First-principles data

We ran HSE03 on Al2In2AsSb3 (space group #35) (remark: doubtful: it includes the strain energy of another functional's geometry) and found that its energy of mixing from In4AsSb3 and Al4AsSb3 in the P-43m structure is 8.095 meV/atom.